Compound & Space group & Method & Remark & Result \\
\hline
CaLa$_{2}$Bi$_{2}$ & P4/mbm & r²SCAN+rVV10 & - & volume 33.8 Å^3/atom \\
PrMg$_{2}$Ni$_{7}$Al$_{2}$ & R$\bar{3}$m & r²SCAN & 4f moments left out & total magnetic moment per atom 0.00 Bohr magnetons per atom \\